First-principles data

| Crystal | Space group | System | Method | Remark | Result |
|---|---|---|---|---|---|
| GaRuCrV | F-43m | (110) surface plane, 8.4 Å film | DFT (r2SCAN) | doubtful: it includes the strain energy of another functional's geometry | surface energy 2.12 J/m2 |
| SnGe4Se2Te3 | R3m | Sb substituting for Se (site 1 of 2), 1 in 8 | hybrid DFT (HSE06) | - | theoretical gap between filled and empty levels 0.000 eV |
| Co2PuSi2 | Fmmm | palladium substituting for cobalt (PdCo), 1 in 12 | DFT (PBEsol) | - | substitution energy -0.02 eV |
| VZrHfN3 | Imm2 | (010) surface plane, 8.9 Å film | DFT (PBEsol) | - | theoretical band gap 0.00 eV |